First-principles data

According to DFT-HSE06, scandium-site tungsten (W_Sc) in ScRhZn₄ in F4̄3m, no. 216 (on 1 of 4 sublattice sites) (remark: doubtful: the moment doesn't fit the electron count, so bands are partly filled on this k-mesh) has a calculated HOMO-LUMO gap of 0.000 eV, a net spin magnetisation per cell of 3.5 μ_B and a largest atomic spin magnetic moment of 2.057 μ_B. At the DFT-r2SCAN level, HfZrNb₂Si₂ in I4mm, no. 107 shows a unit-cell parameter a of 3.820 angstrom, a unit-cell parameter c of 14.72 angstrom, a D_calc of 7.913 g/cc, a mean nearest-neighbor separation of 2.738 angstrom and a shortest nearest-neighbor distance of 2.701 angstrom. According to v2-sregTM, a (001) slab of Sc₂SbSe in Pmmn, no. 59 (20.7 Å thick film) has a calculated band-gap energy of 0.00 eV. According to DFT-PBEsol, a neutral native tellurium interstitial (Teᵢ) in CaMo₆Te₆ in P6̄, no. 174 (calculated in a cell of 26 atoms) (remark: doubtful: the moment doesn't fit the electron count, so bands are partly filled on this k-mesh) has a net spin magnetisation per cell of 0.744 μ_B and a largest atomic spin magnetic moment of 0.266 μ_B. At the DFT-r2SCAN level, the (001) surface of Y6AuAg5 in P2/m (15.2 Å film) shows an electronic density of states near the Fermi level (within about 0.2 eV) of 0.741 states/eV per atom. At the DFT-r2SCAN level, gallium-site aluminum (Al_Ga) (4-fold site) in Ba₂Au₄ZnGa₃ in C222, no. 21 (on 1 of 9 sublattice sites) shows a unit-cell parameter a of 6.607 angstrom, a b lattice parameter of 6.609 angstrom, a unit-cell parameter c of 10.45 angstrom, a mean dopant–neighbour distance over the 4 closest atoms of 2.625 angstrom and a relative change in volume per atom of 0.016 %. At the DFT-r2SCAN level, a neutral native sulfur interstitial (Sᵢ) in Zr₄SnS₈ in R3̄m, no. 166 (calculated in a cell of 26 atoms) shows a maximum host-atom displacement of 0.922 angstrom. According to DFT-r2SCAN, indium-site germanium (Ge_In) (site 2 of 2) in YScIn₂N₄ in C2/m, no. 12 (dopant: Ge, 25%) has a unit-cell parameter a of 21.45 angstrom, a b lattice parameter of 3.356 angstrom, a unit-cell parameter c of 5.641 angstrom, a mean dopant–neighbour distance over the 6 closest atoms of 2.251 angstrom and a relative change in volume per atom of -1.379 %.